First-principles data

crystal & space group & system & functional & remark & result \\
\hline
Pt2 Si1 & I4/mmm, no. 139 & (301)-oriented surface, outer planes as cut: Si/Pt/Pt/Si at depths of 0.0/0.3/1.0/1.3 Å, axes: 4.0 × 4.0 × 6.0 Å & rev-vdW-DF2 & not checked against measurements & specific surface energy (at mid-range chemical potentials) 1.9 J/m²; specific surface energy (Si-poor limit) 2.0 J/m²; specific surface energy (Si-rich limit) 1.7 J/m² \\
antipolar o-ZrO$_2$ (Pbca) with 12.5% B cation substitution compensated by 3.12% vacancies on the O sublattice & - & cell and ions relaxed to zero stress, single Zr$_{28}$B$_4$O$_{62}$ SQS cell & DFT (LDA) & not checked against measurements; the polar phase is strongly distorted & total energy relative to the ferroelectric orthorhombic phase (Pca21) 4.0 meV per formula unit \\
4H-SiC & - & yttrium substitutional on silicon, Wyckoff 2a site, 4-fold coordinated by C, mean neighbour distance 1.88 Å & DFT-HSE06 & not checked against measurements & luminescence band width at room temperature for capture of an electron by the defect with charge 0 0.49 eV \\
gaseous (CF3)2CO & - & name: hexafluoroacetone & CCSD(T)//ωB97X-D3(BJ) & not checked against measurements & vertical electron affinity EA_v 0.42 eV; VDE (anion) 1.95 eV \\
Sb/1T-PtS$_2$ monolayer with one upper-face S monovacancy (one Sb atom, no substrate) & - & - & rev-vdW-DF2 on r2SCAN+rVV10 geometries & not checked against measurements; may not be converged & activation energy for passing through the sheet from above, starting from the landing site 2.84 eV; bottom-to-top penetration barrier (E$_b$) from the as-landed adsorbed state 1.26 eV \\
[Ru(HSO$_4$)(H$_2$O)$_5$]²⁺ in aqueous solution & - & octahedral, doublet, ligand bound by 1 sulfuryl O, protonated at sulfuryl O; ligand, in any protonation state: sulfate & B3LYP-D4/C-PCM with no outer waters & - & bond length from Ru to the ligand's sulfuryl O 2.019 Å; shortest bond distance between ruthenium and an aqua ligand 2.025 angstrom; longest Ru–OH2 bond length 2.090 angstrom \\
melt-quenched amorphous InGaZnO$_4$ (quench rate 3 K/ps) & - & Ga atom (bonded to 5 O; 3.55 Å from the defect) at interstitial H (charge -1; as H on metal; nearest metals In at 1.8 Å, Zn at 1.9 Å, Zn at 2.1 Å, Zn at 2.3 Å and In at 3.2 Å) & DFT-r2SCAN & not checked against measurements; a learned potential made the glass; usually not the lowest form at this charge; includes a lasting rearrangement of the glass; without the cell's charged background, about 0.2 eV higher per unit of positive charge; with the core hole its sign may differ & initial-state gallium 1s core-electron binding energy minus its mean value in the film without defects -0.40 eV; initial-state ΔBE(Ga 1s) vs. the same atom without the defect -0.01 eV \\
gaseous C5Me5 & - & name: pentamethylcyclopentadienyl radical & PBE0-D3(BJ)//ωB97X-D3(BJ) & - & first adiabatic ionization energy 6.70 eV \\
adsorbed SiHOC(CH$_3$)(CHC(CH$_3$)(O)) on Mo(321) & - & - & optB88-vdW//rev-vdW-DF2 & the same calculation in rev-vdW-DF2 missed its lab check & ΔE$_{form}$ (ref. CH$_4$(g), H$_2$O(g), SiH$_4$(g), H$_2$(g)) 0.78 eV \\
GaAs & F-43m & under a constant hydrostatic pressure of 8 GPa, in tension along [111], other stresses relaxed, stress and strain counted from the hydrostatic state & RPBE & - & true stress at 1% elongation 1.42 GPa; true stress at 2.5% elongation 3.51 GPa; true stress at 5% elongation 6.89 GPa; true stress at 7.5% elongation 10.0 GPa; true stress at 10% elongation 12.8 GPa; true stress at 12.5% elongation 15.1 GPa \\
α-cristobalite SiO$_2$(101) slab with single (Q3) silanols at a coverage of 4.9 nm⁻² & - & surface O atom (bonded to Si, and to Zr of the adsorbate; 0.3 Å below the adsorbate-free surface's top heavy atom) beside the adsorbed product of the step O-ZrCl3* + NH3 → O-ZrCl2(NH2)* + HCl (earlier: ZrCl4 binds at O-H and loses Cl as HCl), adsorption density 0.61 nm⁻² & HSE06 ΔSCF on r2SCAN+rVV10 geometries & its lab check passed, but had no case like this; the product may have lower forms & binding energy E$_b$ of the oxygen 1s level with respect to the vacuum level of the surface without adsorbates (calibrated to one measured line) 537.10 eV; ΔBE(O 1s) vs. the substrate peak -0.85 eV \\
gallium-doped ZrO$_2$, monoclinic P21/c polymorph, 6.25% cation-site substitution, 1.56% of O sites vacant as compensation & - & 0% biaxial strain relative to the polar phase's (001) plane, lowest-energy orientation for this phase, one Zr$_{30}$Ga$_2$O$_{63}$ SQS cell & r2SCAN+rVV10 & - & cell volume normalised by the number of cation sites 34.70 Å³; half the trace of the in-plane stress tensor (tensile positive) -0.2 GPa \\
H at an interstitial site in amorphous In-Ga-Zn oxide (In:Ga:Zn = 4:2:3 at. ratio) & - & number of atoms: 168, sample index: 3, Fermi level: CBM, reference: ½H$_2$ & DFT-r2SCAN & a learned potential made the glass; not checked against measurements & formation energy of the most favorable site in the +1 charge state -1.51 eV; formation energy at the most stable site in charge state -1 (hydride only at charge -1) 0.05 eV \\
the gas-phase dissociative ionization e⁻ + GeMe3(NMe2) → GeMe2(NMe2) + CH3⁺ + 2 e⁻ & - & - & PBE0-D3(BJ)//ωB97X-D3(BJ) & not checked against measurements & minimum energy thermochemically required for the reaction at 0 K 13.16 eV \\
free-standing ZrO$_2$ slab (parent phase: polar orthorhombic Pca21, orientation: (111), cation layers: 5) & - & P ∥ c, 2 H$_2$O(ads) per face and 1 H⁺ transferred (+ face → − face) per 46 Å² cell & r2SCAN+rVV10 & not checked against measurements; sensitive to the arrangement of H & vacuum level (VL) offset of the +P face with respect to the −P face -0.48 eV; ΔIP vs. bare film (bulk VBM reference, mean of both surfaces) -1.10 eV \\
gaseous GaMe(OH)2⁺ & - & doublet, cation of: dihydroxo(methyl)gallium & ωB97X-D3(BJ) & - & zero point energy (ZPE) 1.622 eV \\
F⁻ production by DEA to gas-phase CoH$_2$F with CoH$_2$ as the neutral fragment & - & - & ωB97M-V//ωB97X-D3(BJ) & not checked against measurements; a ground state's spin is unsure; a species has a lower, rearranged form & minimum energy thermochemically required for the reaction at 0 K -0.08 eV \\
wurtzite AlN & P6$_3$mc, no. 186 & vacancy-mediated oxygen diffusion on the nitrogen sublattice, path: the lowest for long-range travel within one plane, charge +2 & DFT-r2SCAN & the pair may not be bound; a doubtful electronic state; not checked against measurements & migration energy ΔE$_m$ 4.42 eV \\
gas-phase reaction Ge(OEt)4 → Ge(OH)(OEt)3 + C2H4 & - & - & ωB97M(2)//PBE0-D3(BJ) & not checked against measurements & one-step activation enthalpy at 298 K 255.0 kJ/mol \\
W(110)/a-Al$_2$O$_3$/W(110) (+6.2 O/nm²) & - & model's only W atom bonded to seven W and three O in the electrode in a stack & PBEsol on r2SCAN geometries & atoms' shifts narrowly missed their lab check; one small model of the interface; the stack has a lower, rebuilt form & initial-state W 4f CLS vs. the electrode-interior average 0.63 eV \\
C1 W1 & P-6m2, no. 187 & free-standing [2-1-10] NW (diameter 1.21 nm), W$_{16}$C$_{16}$ per period, 32 atoms in total & PBEsol on rescaled r2SCAN geometries & this method missed its lab check on elements' work functions & Φ 4.75 eV \\
a-Al$_2$O$_3$ with OH coverage of 7.2 nm⁻² & - & surface Al atom (bonded to 5 O, and to Br of the adsorbate; 2.0 Å below the adsorbate-free surface's top heavy atom) beside intact adsorbed HfBr4, adsorption density 0.90 nm⁻² & r2SCAN ΔSCF on r2SCAN+rVV10 geometries & its lab check passed, but had no case like this; one small patch, and a learned potential made the glass; the surface is metastable, as it has a lower form; its calibration, in a metal, may not carry over; a bond of the surface opens & binding energy E$_b$ of the aluminum 2p3/2 level with respect to the vacuum level of the surface without adsorbates (calibrated to one measured line) 79.72 eV \\
bare Ru(0001) surface & - & reaction C5HF6O2* + H2O → Hhfac + OH* at a full inhibitor layer of hexafluoroacetylacetone (enol) (bound by Hhfac → C5HO2F6* + ½ H2; 2.5 per nm²), 1.57 nm² supercell & RPBE//r2SCAN+rVV10 & r2SCAN+rVV10 missed its lab check on layers' densities and losses; includes a rearrangement of the surface & activation barrier relative to the adsorbed state 1.07 eV \\
clean monoclinic HfO$_2$(-111) slab & - & surface Hf atom (bonded to 6 O, and to N of the adsorbate; 0.8 Å below the adsorbate-free surface's top heavy atom; one of 2 alike) beside intact adsorbed HfCp(NMe2)3, adsorption density 0.76 nm⁻² & HSE06 ΔSCF on r2SCAN+rVV10 geometries & its lab check passed, but had no case like this; its calibration, in a metal, may not carry over; less sure for a transition metal in a compound & binding energy E$_b$ of the hafnium 4f7/2 level with respect to the vacuum level of the surface without adsorbates (calibrated to one measured line) 21.30 eV \\
gas-phase reaction CoO → Co + O & - & - & a collision-limit estimate on CCSD(T)//PBE0-D3(BJ) with Lindemann falloff & not checked against measurements; a large T1 diagnostic; the program warned about an electronic state & log10(k$_{max}$ / s⁻¹) at 300 °C in 100 Pa N$_2$, with k$_{max}$ an upper bound on the rate constant -27.1 \\
Ni(CH$_3$N(CH$_3$)CHCH(CH$_3$)O) adspecies on the Si-terminated (111) surface of NiSi$_2$ & - & - & optB88-vdW//rev-vdW-DF2 & the same calculation in rev-vdW-DF2 missed its lab check & formation energy (reference states: Ni(s), CH$_4$(g), H$_2$O(g), NH$_3$(g), H$_2$(g)) 2.81 eV \\
Si$_{40}$O$_{40}$N$_{18}$C$_{10}$H$_{14}$ model of amorphous SiOCN with 11 at.% hydrogen & - & reaction Si-C + H2O → Si-OH + H-C of one molecule with one Si-C bond, at one 1.88 Å bond picked as typical, with the attacked Si bonded to 2 O, 1 N and 1 C, and the leaving C to 4 Si at angles of 105°, 111° and 122° to the bond, before the molecule comes & r2SCAN+rVV10 & the glass is a bond-switching model & Bader charge on the attacked Si atom 3.06 e; Bader charge of the leaving carbon -2.73 e \\
free-standing (-111) slab of monoclinic (P21/c) HfO$_2$ with 6 cation layers & - & 2 Hf of the second cation layer replaced by Sm, with 1 O vacancy, per 44 Å² cell, no adsorbates & r2SCAN+rVV10 & not checked against measurements & average effective coordination number (ECN) of samarium atoms 7.1; mean Sm bond distance 2.344 angstrom; mean QTAIM charge of Sm 2.13 e; nearest-neighbor Sm–Sm distance 3.66 angstrom; distance from the O vacancy to the nearest Sm atom 3.44 angstrom; bond-vector change averaged over bonds far from the dopants 0.06 angstrom \\
bare C54-TiSi2(001) & - & reaction Hf(NMe2)4 → C8H23HfN4* + H* (by C-H scission; Hf(NMe2)4 = tetrakis(dimethylamido)hafnium) at a full inhibitor layer of aniline (bound by aniline → C6H6N* + H*; 4.5 per nm²), less one molecule per cell,, 1.57 nm² cell & r2SCAN+rVV10 & not checked against measurements; other bonds change too; the inhibitors move aside, over an unknown barrier; the slab has a lower form & ΔE$_{TS}$ (vs. separated reactants) 1.18 eV; activation barrier relative to the adsorbed state 2.09 eV; inhibitor-induced shift in transition-state energy (inhibited minus uninhibited surface, each at its best site) 3.64 eV; final-state energy with products adsorbed, relative to reactants at infinite separation 0.60 eV \\
manganese-doped Hf$_{0.5}$Zr$_{0.5}$O$_2$, monoclinic P21/c polymorph, 3.12% cation-site substitution, 1.56% of O sites vacant as compensation & - & cell and ions relaxed to zero stress, single Zr$_{16}$Hf$_{15}$MnO$_{63}$ SQS cell & r2SCAN+rVV10 & - & ⟨ε^S⟩, static relative permittivity 18.3; lowest eigenvalue of the clamped static dielectric tensor 15.2; second-largest principal static permittivity at constant strain 19.2; largest principal static dielectric constant at fixed strain 20.5 \\
CH$_3$N(CH$_2$)CHCN(CH$_3$)CH$_3$* on Co(0001) & - & - & rev-vdW-DF2 & this method missed its lab check & ΔE$_{form}$ with CH$_4$, NH$_3$ and H$_2$ gases as the energy reference 5.50 eV \\
bare Cu(111) & - & reaction acetone → C3H5O* + H* (by C-H scission), 0.88 nm² cell & optB88-vdW//r2SCAN+rVV10 & not checked against measurements & reaction energy with the products still adsorbed and the surface annealed, referenced to the separated reactants -0.06 eV \\